Computed values

According to r2SCAN meta-GGA, Sr12Au5In in Immm has a worst-axis ρ0λ of 62.0 ×10⁻¹⁶ Ω m².